Computed values

We ran HSE06 on Sr2CrNbO6 [C2/m] (remark: not the ground state) and found that its shortest bond length from Sr to its first coordination sphere is 2.595 Å and its longest Sr bond length in the first coordination shell is 2.980 Å.
When SrV2O6 (strontium vanadium oxide) [C2/m] (+2.4% biaxial strain in the (010) plane) is calculated with r2SCAN (remark: doubtful: two programs disagree under PBEsol), the shortest bond length from Sr to its first coordination sphere is 2.462 Å and the strain along the (010) plane normal is -0.431 %.